PW6B95-D3(BJ)//ωB97X-D3(BJ) gives the gas-phase reaction SiH<sub>2</sub>Cl<sub>2</sub> + H<sub>2</sub> → SiH<sub>3</sub>Cl + HCl an enthalpy change from reactants to products at 298 K of 83.7 kJ/mol.

ωB97X-D3(BJ) gives the vapor-phase conversion of AlHF<sub>2</sub> and SiH<sub>4</sub> into AlH<sub>2</sub>F and SiH<sub>3</sub>F by exchange of ligands an entropy change from separated reactants to the transition state on the singlet potential energy surface at 298 K and 1 bar of -138.4 J/(mol K) and a ΔE<sub>ZPE</sub> (singlet TS minus separated reactants) of 8.8 kJ/mol.